Simulation summary

Bi<sub>3</sub>Sb<sub>5</sub>O<sub>4</sub>S<sub>8</sub> (Imm2)
functional: HSE12
remark: doubtful: it includes the strain energy of another functional's geometry
mixing enthalpy with respect to P4/nmm Bi<sub>2</sub>OS<sub>2</sub> and P4/nmm Sb<sub>2</sub>OS<sub>2</sub>: -14.02 meV/atom